InNbTaB (P3̄m1) was studied in r2SCAN, where its K0 equals 161 GPa.

Ag₃Ni₁₂Pd (P4/mmm) was studied in PBEsol, where its K0 equals 198 GPa.

Within MACE-MPA-0 (machine-learned potential), Bi₄Mg₂Sr₃ (C2/m) is found to have a K0 of 29 GPa.

half-Heusler TiNiPb (F-43m) was studied in LDA, where its K0 equals 147 GPa.